Calculated properties

Task: estimate the DD-r²SCANH result for orthorhombic HB$_{3}$O$_{4}$ in I2$_{1}$2$_{1}$2$_{1}$.
Answer: DD-r2SCANH minimum direct gap minus fundamental gap 0.00 eV